Q: What does r2SCAN molecular dynamics give for the recoil ejection of HF from the surface of α-cristobalite SiO2(101) with 4.9 F per nm², then modified (added HF: 4.9 per nm²) (kick along the outward normal to the group HF as a whole, which has no covalent bonds to the surface and whose F lies 1.21 Å below the highest atom, 1.63 nm² cell at 0 K, one trajectory after a recoil of 1.106 eV) (remark: may be off, as the trajectory didn't conserve energy well)?
A: The magnetic moment within the HF's atomic spheres (at 154.3 fs) is 0.00 μB.